triclinic OsBr5Cl in P-1, No. 2 by r2SCAN+rVV10 → Bader partial charge averaged over Os sites 1.17 e, Bader partial charge averaged over Br sites -0.16 e, Bader partial charge averaged over Cl sites -0.38 e
body-centered cubic Th by r2SCAN → Bader partial charge averaged over Th sites 0.00 e
orthorhombic Rb2BaTlAs2 in Pmc2_1, No. 26 by r2SCAN+rVV10 → Bader partial charge averaged over Rb sites 0.70 e, Bader partial charge averaged over Ba sites 1.30 e, Bader partial charge averaged over Tl sites 0.00 e, Bader partial charge averaged over As sites -1.36 e
tetragonal SrNi4Ge2 in I4/mcm, No. 140 by r2SCAN → Bader partial charge averaged over Sr sites 1.32 e, Bader partial charge averaged over Ni sites -0.23 e, Bader partial charge averaged over Ge sites -0.19 e
Cs2RbBAs2 in C2/c by r2SCAN+rVV10 → Bader partial charge averaged over Cs sites 0.72 e, Bader partial charge averaged over Rb sites 0.78 e, Bader partial charge averaged over B sites -0.28 e, Bader partial charge averaged over As sites -0.98 e
rhombohedral YPtAuZn in R3m, No. 160 by r2SCAN → Bader partial charge averaged over Y sites 1.83 e, Bader partial charge averaged over Pt sites -1.28 e, Bader partial charge averaged over Au sites -0.96 e, Bader partial charge averaged over Zn sites 0.41 e
orthorhombic CsLuNiO3 in Cmcm, No. 63 by r2SCAN+U → Bader partial charge averaged over Cs sites 0.84 e, Bader partial charge averaged over Lu sites 2.16 e, Bader partial charge averaged over Ni sites 1.12 e, Bader partial charge averaged over O sites -1.37 e
tetragonal Y2Pt4AlSn3 in P-4m2, No. 115 by r2SCAN → Bader partial charge averaged over Y sites 1.80 e, Bader partial charge averaged over Pt sites -1.70 e, Bader partial charge averaged over Al sites 1.79 e, Bader partial charge averaged over Sn sites 0.46 e
tetragonal Ba2WS5 in I4mm, No. 107 by r2SCAN+rVV10 → Bader partial charge averaged over Ba sites 1.52 e, Bader partial charge averaged over W sites 1.85 e, Bader partial charge averaged over S sites -0.98 e
rhombohedral Rb2KGa3F12 in R-3m, No. 166 by r2SCAN → Bader partial charge averaged over Rb sites 0.94 e, Bader partial charge averaged over K sites 0.90 e, Bader partial charge averaged over Ga sites 2.20 e, Bader partial charge averaged over F sites -0.78 e
tetragonal NiPt4Au in P4/mmm, No. 123 by r2SCAN → Bader partial charge averaged over Ni sites 0.50 e, Bader partial charge averaged over Pt sites -0.14 e, Bader partial charge averaged over Au sites 0.04 e
rhombohedral FeTi3(PO4)6 in R3, No. 146 by r2SCAN+U → Bader partial charge averaged over Fe sites 2.09 e, Bader partial charge averaged over Ti sites 2.53 e, Bader partial charge averaged over P sites 3.92 e, Bader partial charge averaged over O sites -1.38 e